Computed values

A neutral Ba interstitial in BaSrMg4 [F-43m] (24-atom cell) was studied in DFT-PBEsol, where its density of states within about 0.4 eV of the Fermi level equals 0.759 states/eV per atom. Within mBEEF, the (100) surface of Ti₂Se [C2/m] (13.7 Å slab) (remark: doubtful: it includes the strain energy of another functional's geometry) is found to have a surface energy of 0.9 J/m².